At the r2SCAN+rVV10 level, a surface O atom (bonded to 3 Ti, and to Hf of the adsorbate; 1.2 Å below the adsorbate-free surface's top heavy atom) beside reacted Hf(NMe2)4 (split into C6H18HfN3 (on O and Ti) and C2H6N (on Ti)) on clean (110) face of TiO2 in the rutile structure (adsorbed at a surface density of 0.87 × 10¹⁴ per cm²) (remark: other products may be lower) shows a smallest bond length d(O–Ti) of 1.96 Å, a longest O–Ti bond of 2.17 Å and a distance from surface O to the bonded Hf atom of the adsorbate of 2.29 Å.